DFT results

Within r2SCAN+rVV10, the reaction [C2H3O2]* + HfCp2Me2 → Me* + [C2H3O2]Hf(C5H5)2Me* (HfCp2Me2 = bis(cyclopentadienyl)dimethylhafnium) at a full inhibitor layer of acetic acid (bound by AcOH + OH* → C2H3O2* + H2O; 6.7 per nm²), less one molecule per cell, on OH-terminated amorphous HfO2 (6.7 OH nm⁻²) (supercell area of 1.19 nm²) (remark: not checked against measurements; an unconfirmed saddle; one patch of a glass that a learned potential made) is found to have an apparent activation energy relative to the separated reactants of 0.82 eV and an Ea from the adsorbed state of 1.55 eV.
The reaction AlMe3 → AlMe2* + Me* (AlMe3 = trimethylaluminium) at a full inhibitor layer of acetic acid (bound by AcOH → C2H3O2* + ½ H2; 7.4 per nm²) on bare W(110) slab (supercell area of 1.48 nm²) was studied in r2SCAN+rVV10 (remark: not checked against measurements; from a constrained structure, not a true saddle), where its apparent activation energy relative to the separated reactants equals 4.40 eV and its Ea from the adsorbed state equals 5.70 eV.